{"compound": "alpha-Sr₂VO₄", "space_group": "I4/mmm", "method": "r²SCAN", "V atomic magnetic moment μ(V) [Bohr magnetons]": 0.79}